DFT results

According to DFT (PBEsol), MnRuIr4 (space group P2/m) has a V/N of 13.5 Å3/atom.
At the DFT (PBEsol) level, a neutral V_Sb center in cubic RhGaSb (space group F-43m, #216) (vs. pure elements, 24 atoms/cell) shows an E_f of 2.49 eV.
At the DFT (PBEsol) level, trigonal CoAuIn3 (space group P3m1, #156) (remark: doubtful: the average over energy may be far from the value at the Fermi level itself, and can even change the other way) shows a D(E) averaged from about 0.4 eV below to about 0.4 eV above EF of 0.399 states/eV per atom.
According to SevenNet-l3i5 (machine-learned potential), an As_S center (site 2 of 3) in orthorhombic Sr2ZnS3 (space group Pnma, #62) (site fraction 1/24) has a substitutional energy of 2.41 eV.
At the r2SCAN meta-GGA level, a neutral P_As center (next to 2 Al and 2 Ga) in triclinic Ga2Al2P3As (space group P1, #1) (32-atom simulation cell) shows an average outward movement of the atoms coordinating the defect site of -0.061 Å and a greatest distance moved by any host atom of 0.067 Å.
According to r²SCAN+SOC, the (010) surface of ZrPdGe (space group P21/m) (5.9 Å film) (remark: doubtful: it includes the strain energy of another functional's geometry) has an E_surf of 2.07 J m-2.
According to MACE-MPA-0 (machine-learned potential), a neutral V_Cd center (site 2 of 2) in rhombohedral Cd2Zn5S6Te (space group R3m, #160) (vs. pure elements, 42 atoms/cell) has an E_f of 2.77 eV.
At the optB88-vdW level, a neutral C interstitial in Ba2MgPd4Sb3 (space group P-4m2) (30-atom cell) shows a D(E) averaged from about 0.4 eV below to about 0.4 eV above EF of 0.406 states/eV per atom.